crystal & space group & system & theory & remark & density of states within about 0.4 eV of the Fermi energy [states/eV per atom] \\
\hline
FeB-type SiTi & - & vanadium replacing Ti, 6.25% V & WC & - & 0.443 \\
SrLiAl & P63/mmc & - & LAK & doubtful & 0.633 \\
MoNbSe$_{8}$W$_{2}$ & Pmm2, no. 25 & neutral Mo$_\text{i}$, 24-atom cell & PBE+D3(BJ) & - & 0.252 \\
BaPt$_{5}$ & P6/mmm, no. 191 & Zn$_\text{Pt}$ (6-fold site), 6.67% Zn & vdW-DF & doubtful: the average over energy may be far from the value at the Fermi level itself, and can even change the other way & 0.684 \\